compound	symmetry	functional	result
Zr₂NiS₄	No. 12	r²SCAN	density 4.75 g/cm³; energy above competing phases 86 meV/atom; cohesive energy 5.46 eV/atom; states at Fermi level 0.27 per eV per atom
BiSn₂Ga	No. 160	r²SCAN	density 6.32 g/cm³; energy above competing phases 18 meV/atom; cohesive energy 2.88 eV/atom; states at Fermi level 0.06 per eV per atom
Ag₄TeS₅	No. 8	r2SCAN+rVV10	density 5.01 g/cm³; energy above competing phases 133 meV/atom; cohesive energy 3.00 eV/atom
TaNaSiO₅	No. 15	r²SCAN	density 5.32 g/cm³; energy above competing phases -18 meV/atom; cohesive energy 6.43 eV/atom
Pd4Pt4Ag	I4/mmm	r²SCAN	density 15.86 g/cm³; energy above competing phases 31 meV/atom; cohesive energy 4.67 eV/atom; states at Fermi level 1.41 per eV per atom
Bi₁₅Ba₈PO₄₈	No. 149	r²SCAN	density 6.78 g/cm³; energy above competing phases 49 meV/atom; cohesive energy 4.16 eV/atom
Ti2GaO	P63/mmc	r²SCAN	density 5.92 g/cm³; energy above competing phases 106 meV/atom; cohesive energy 5.35 eV/atom; states at Fermi level 0.61 per eV per atom
CdMg₂Te₃	No. 9	r²SCAN	density 4.39 g/cm³; energy above competing phases 2 meV/atom; cohesive energy 2.78 eV/atom
Hg24Cd7CrSe32	Cm	r2SCAN+rVV10	density 7.40 g/cm³; energy above competing phases 44 meV/atom; cohesive energy 2.17 eV/atom; states at Fermi level 0.02 per eV per atom
orthorhombic NiMnSi	-	r²SCAN	density 6.56 g/cm³; energy above competing phases -70 meV/atom; cohesive energy 4.71 eV/atom; states at Fermi level 0.24 per eV per atom
SnCdAg₂Se₃S	No. 8	r2SCAN+rVV10	density 5.58 g/cm³; cohesive energy 3.17 eV/atom
La2AlGe3	Imm2	r²SCAN	density 6.04 g/cm³; energy above competing phases 23 meV/atom; cohesive energy 4.61 eV/atom; states at Fermi level 0.40 per eV per atom
FeCo3Ni3	P63/m	r²SCAN	density 9.05 g/cm³; energy above competing phases 30 meV/atom; cohesive energy 4.74 eV/atom; states at Fermi level 0.58 per eV per atom
Y₂CaTe₄	No. 10	r2SCAN+rVV10	density 5.06 g/cm³; energy above competing phases 13 meV/atom; cohesive energy 4.73 eV/atom
ReSb7Te16F48	P1	r2SCAN+rVV10	density 4.99 g/cm³; energy above competing phases 59 meV/atom; cohesive energy 3.52 eV/atom
GaPdSc	No. 62	PBEsol	density 7.26 g/cm³; energy above competing phases -43 meV/atom; states at Fermi level 0.48 per eV per atom